## beta-ditantalum hydride
LDA results
average volume per atom: 12.4 Å³/atom

## rhombohedral CsRbHBr (R3m)
vdW-DF3-opt1 results
average volume per atom: 35.0 Å³/atom